Simulation summary

| Compound | Space group | Case | Functional | Remark | Result | expt. |
|---|---|---|---|---|---|---|
| Sr2HfRuO6 | P4/mmm | - | GGA-PBEsol | not the ground state | density of states within about 0.2 eV of the Fermi energy 0.389 states/eV per atom; spin polarization around the Fermi energy 12.62 % | - |
| Gd2SeP | R-3m | +0.5% biaxial strain in the (0001) plane | r²SCAN | - | net magnetization 0.0 Bohr magnetons per atom | - |
| TaNb6N7 | R-3m | - | r2SCAN+SOC | doubtful: it includes the strain energy of another functional's geometry | ΔEf -1.1 eV per atom | - |
| 4H-Ag | P6_3/mmc | - | EAM (force field) | - | compression modulus 104 GPa | Ag (fcc, Fm-3m): bulk modulus = 101 GPa (298 K) |
| AgAlSSe | R3m | - | r2SCAN+D3(BJ) | - | volume 23 A^3/atom | - |
| Ca4Fe6O13 | Fmm2 | - | r²SCAN | - | highest spin moment of any atom 3.970 μB | - |
| PbCdSe2 | Cm | - | GGA-PBEsol | - | mean distance between the Se site and its first-shell neighbors 2.753 Å | - |
| CoNi4Si10 | R-3m | +2.4% biaxial strain in the (0001) plane, other dimensions held | DFT-LDA | - | density of states within about 0.4 eV of the Fermi energy 0.251 states/eV per atom; E_strained − E_unstrained 17.39 meV/atom; average in-plane stress (σxx + σyy)/2 (tensile > 0) 8.708 GPa | - |
| MgZnSnSe4 | Ama2 | - | PET-OMAD-S+D3(BJ) (machine-learned potential) | - | isotropic shear modulus μ (Hill approximation) 18.02 GPa; Young's modulus E in the Hill approximation 46.10 GPa; maximum phonon frequency at Γ (simulation cell) 320.0 1/cm; energy difference ΔE with respect to the I-4 ordered configuration 3.475 meV/atom; Hill-averaged Poisson ratio 0.279; polycrystalline longitudinal elastic wave velocity vl 3.429 km s⁻¹ | - |
| LaAg2Al3 | P6/mmm | - | MACE-MPA-0 (machine-learned potential) | - | compression modulus 84 GPa | - |
| SnO | Cmc2_1 | at 6 GPa | DFT-LDA | doubtful | directionally averaged hole effective mass (harmonic mean) 0.840 m_0 | - |
| Na3As-type Li3P | - | - | GW (G0W0@PBE) | - | calculated min. direct gap 2.973 eV | - |
| K2PbSnCl6 | P4/mmm | - | GGA-PBE | - | lowest Γ-point phonon frequency excluding acoustic modes (imaginary reported as negative) -60.73 1/cm | - |
| Cu2NiSn | Pm | +1% uniaxial strain along [100] | GGA-PBEsol | - | a 4.721 Å; cell length b 4.257 Å; cell length c 5.306 Å; density 9.485 g cm⁻³; average nearest-neighbor distance 2.580 Å; minimum distance from Cu to its nearest neighbors 2.542 Å | - |
| NaCd | Pmmn | -2.4% uniaxial strain along [100] | GGA-PBEsol | - | maximum distance from Na to its first-shell neighbors 3.463 Å; average lateral strain 0.549 % | - |
| Mg3Ti2O7 | Cmc2_1 | - | MACE-MPA-0 (machine-learned potential) | - | ΔEf -3.0 eV per atom | - |